The (100) surface of NpRu2 (space group Fd-3m) (ending in half a plane of Np over 2 Ru) was studied in r2SCAN meta-GGA, where its direction-averaged surface stress (tensile positive) equals 2.0 N/m. Within r2SCAN meta-GGA, the (100) surface of Cu2Ru3O8 (space group C2/m) (ending in Cu over 3 O) is found to have a direction-averaged surface stress (tensile positive) of -1.3 N/m. The (111) surface of YPd2Sb (space group Fm-3m) (ending in half a plane of Sb over Pd) was studied in r2SCAN meta-GGA, where its direction-averaged surface stress (tensile positive) equals 0.6 N/m. The (101) surface of PtPS4 (space group P-1) (ending in S over S and 2 S) was studied in r2SCAN+rVV10, where its direction-averaged surface stress (tensile positive) equals 0.0 N/m.